DFT results

DFT-PBEsol run on FeCoB2 in Pmc21 finished: enthalpy of formation = -0.5 eV per atom
optPBE-vdW run on TiAu6In in No. 12 finished: enthalpy of formation = -0.2 eV per atom
DFT-PBEsol run on Cu4Pd3Sn3 in No. 156 finished: enthalpy of formation = 0.0 eV per atom
DFT (LDA) run on Hf2Ir2Co2ZnIn in No. 115 (remark: doubtful: it relaxed to a cell whose proportions differ from the given one's by over 8%) finished: enthalpy of formation = -0.5 eV per atom
MS1 run on SrPb5Te6 in C2/m (remark: doubtful: it includes the strain energy of another functional's geometry) finished: enthalpy of formation = -0.6 eV per atom
DFT-PBEsol run on TiCu5As in No. 123 finished: enthalpy of formation = 0.1 eV per atom
SCAN+rVV10 run on ScPt6Ag in No. 123 finished: enthalpy of formation = -0.6 eV per atom
r2SCAN+D3(BJ) run on C8H6O2 in No. 14 finished: enthalpy of formation = -0.2 eV per atom
RPA@PBEsol run on MnPt2Al in No. 65 (remark: not the ground state; doubtful: it includes the strain energy of another functional's geometry) finished: enthalpy of formation = -0.8 eV per atom
DFT-PBEsol run on MgCdIn4Se8 in No. 160 finished: enthalpy of formation = -0.6 eV per atom
PET-MAD-S 1.6 (machine-learned potential) run on Cu4In3Bi in C2/m finished: enthalpy of formation = 0.0 eV per atom
DFT-r2SCAN run on In5SnAsP2Te in No. 1 finished: enthalpy of formation = -0.3 eV per atom
DFT-HSE06 run on FeIr7 in No. 225 finished: enthalpy of formation = -0.1 eV per atom
AM05 run on MoPt2Co in No. 63 (remark: doubtful: it includes the strain energy of another functional's geometry) finished: enthalpy of formation = -0.2 eV per atom
SevenNet-0 (machine-learned potential) run on Hg2Mg3S4Se in No. 160 finished: enthalpy of formation = -0.9 eV per atom
DFT-r2SCAN run on Os2Rh5Cu in No. 139 (remark: doubtful: it includes the strain energy of another functional's geometry) finished: enthalpy of formation = 0.2 eV per atom
DFT-HSE06 run on Ti2MoPd in No. 123 finished: enthalpy of formation = -0.5 eV per atom
SCAN run on Ru3Ni5 in No. 65 (remark: doubtful: it includes the strain energy of another functional's geometry) finished: enthalpy of formation = 0.2 eV per atom
r2SCAN+rVV10 run on Hf2WSe3Te3 in No. 156 finished: enthalpy of formation = -0.9 eV per atom
optB88-vdW run on ZrTaPt8 in No. 65 (remark: doubtful: it includes the strain energy of another functional's geometry) finished: enthalpy of formation = -0.4 eV per atom
PET-OMAD-S (machine-learned potential) run on Sr2CaPBi in P4/mmm finished: enthalpy of formation = -1.0 eV per atom
PET-MAD-S 1.6+D3(BJ) (machine-learned potential) run on In2Al4P3Sb3 in No. 115 finished: enthalpy of formation = -0.3 eV per atom
MS0 run on Sc3YSe3S3 in R3 (remark: doubtful: it includes the strain energy of another functional's geometry) finished: enthalpy of formation = -2.0 eV per atom
MACE-MPA-0 (machine-learned potential) run on Ba2Sc2Sn2O in I4/mmm finished: enthalpy of formation = -1.4 eV per atom